First-principles data

crystal, symmetry, method, result
CuGe2Se4, P-42m, r2SCAN+rVV10, nearest neighbours (Cu–Se) 2.39 Å; nearest neighbours (Ge–Se) 2.46 Å
SnSc2NiO6, "R3, no. 146", r2SCAN+U, nearest neighbours (Sn–O) 2.03 Å; nearest neighbours (Sc–O) 2.05 Å; nearest neighbours (Ni–O) 2.08 Å
Zn2RhNi, "P4/mmm, no. 123", r2SCAN, nearest neighbours (Ni–Zn) 2.53 Å; nearest neighbours (Rh–Zn) 2.53 Å
Au6Sc5Ca, "Immm, no. 71", r2SCAN, nearest neighbours (Sc–Au) 2.85 Å; nearest neighbours (Ca–Au) 3.06 Å
La4GeAsI2, "P2/m, no. 10", r2SCAN+rVV10, nearest neighbours (La–Ge) 2.98 Å; nearest neighbours (La–As) 2.99 Å; nearest neighbours (La–I) 3.42 Å
Au2Ca5Ge2, "Cmce, no. 64", r2SCAN, nearest neighbours (Ge–Ge) 2.59 Å; nearest neighbours (Ca–Au) 3.05 Å; nearest neighbours (Ca–Ge) 3.10 Å
C18H15Cl6NO5, "P1, no. 1", r2SCAN+rVV10, nearest neighbours (C–Cl) 1.72 Å
Au3AgCa3, "Imm2, no. 44", r2SCAN, nearest neighbours (Ag–Au) 2.69 Å; nearest neighbours (Au–Au) 2.82 Å; nearest neighbours (Ca–Au) 3.03 Å
Ni5Ba, "P6/mmm, no. 191", r2SCAN, nearest neighbours (Ni–Ni) 2.44 Å; nearest neighbours (Ba–Ni) 2.97 Å
Pb2BiTaO6, R-3, r2SCAN, nearest neighbours (Ta–O) 2.00 Å; nearest neighbours (Bi–O) 2.37 Å; nearest neighbours (Pb–O) 2.57 Å
TaNpRb2S6, "R-3m, no. 166", r2SCAN+rVV10, nearest neighbours (Ta–S) 2.42 Å; nearest neighbours (Np–S) 2.57 Å; nearest neighbours (Rb–S) 3.57 Å
Mg5La2, "Ibam, no. 72", r2SCAN, nearest neighbours (Mg–Mg) 3.01 Å; nearest neighbours (La–Mg) 3.27 Å
Na4Ag3BaF12, Im-3, r2SCAN, nearest neighbours (Ag–F) 2.09 Å; nearest neighbours (Na–F) 2.22 Å; nearest neighbours (Ba–F) 2.87 Å
Mg4Rh2Bi5, P2/m, r2SCAN, nearest neighbours (Mg–Rh) 2.64 Å; nearest neighbours (Rh–Bi) 2.82 Å; nearest neighbours (Mg–Bi) 3.10 Å
BaMgAuSn2, I-4m2, r2SCAN, nearest neighbours (Au–Sn) 2.86 Å; nearest neighbours (Mg–Sn) 2.86 Å; nearest neighbours (Ba–Sn) 3.67 Å
Fe4CuAl5, P4/mmm, r2SCAN, nearest neighbours (Fe–Al) 2.49 Å; nearest neighbours (Cu–Al) 2.58 Å